Q: What does BEEF-vdW give for ordered Ge₀.₇Si₀.₃ [R3m, No. 160]?
A: The V/N is 23 Å^3/atom.

Q: What does GGA-PBEsol give for BAl₄As₄Sb [Imm2, No. 44]?
A: The B0 is 74 GPa.

Task: estimate the HSE result for Ga2AlAsSeS2 [Cm].
Answer: ΔHf -0.8 eV atom⁻¹

Q: What does PET-OMat-S (machine-learned potential) give for AgInSn [Cm, No. 8] (remark: without LO-TO splitting)?
A: The highest phonon wavenumber at q = 0 (without LO–TO splitting) is 97 cm^-1.

Q: What does r²SCAN give for wurtzite-stannite MgCu₂SiSe₄ (+6.75% shear strain between [010] and [100])?
A: The min. optical phonon freq. at Γ (imag. as negative) is 45.54 cm^-1.

Q: What does r²SCAN give for HfSn₂GeO₈ [C2/m, No. 12]?
A: The average distance from the Sn site to its 6 nearest neighbors is 2.062 Å.

Task: estimate the GGA-PBEsol result for AlCo3Pt2 [P2/m].
Answer: ΔHf -0.2 eV atom⁻¹

Task: estimate the mBEEF result for YRhPtPd [Pmmm].
Answer: density of states within about 0.2 eV of the Fermi energy 0.985 states/eV per atom and ⟨vF⟩ 3.622 10⁵ m/s